Ruthenium substituting for gallium ($\mathrm{Ru_{Ga}}$) in zinc-blende GaSb was studied in DD-RSH-CAM, where its distance from the Ru atom to its nearest neighbour, Sb (charge -2) equals 2.50 Å and its displacement of the Ru atom from the lattice site (charge -2) equals 0.25 Å.